First-principles data

Formula; Case; Method; Remark; Integral reaction energy at this coverage, averaged from zero coverage [eV]; avg. reaction energy, initial coverage 4.5 nm⁻², final coverage as stated [eV]
initially bare β-Si3N4(10-10), after replacing 2 N by 3 O at 6.0 places per nm²; reaction 2 N(surface) + 3 H2O(g) → 3 O(surface) + 2 NH3(g), 1.32 nm² cell; RPBE//r2SCAN+rVV10; "not checked against measurements; the slab may be too thin"; -4.73; -1.23